## reconstruction of clean monoclinic HfO₂(001) in which 2 Cl were then put in place of O at 5.7 per nm², recoil ejection of HfCl4 from the surface, HfCl₄ (bridging ligands included) given a 6.713 eV kick normal to and out of the surface, 2 Hf-O and 3 Cl-Hf bonds to the surface, Hf lying 2.26 Å below the top atom, 1.06 nm² lateral cell, 0 K, one MD run
r2SCAN molecular dynamics results
remark: may be off, as the trajectory didn't conserve energy well
sphere-integrated magnetic moment on the HfCl₄ fragment after 806.02 fs: 0.00 Bohr magnetons
sphere-integrated magnetic moment on the HfCl₄ fragment after 893.02 fs: 0.00 Bohr magnetons
sphere-integrated magnetic moment on the HfCl₄ fragment after 980.01 fs: 0.00 Bohr magnetons
sphere-integrated magnetic moment on the HfCl₄ fragment after 1064.01 fs: 0.00 Bohr magnetons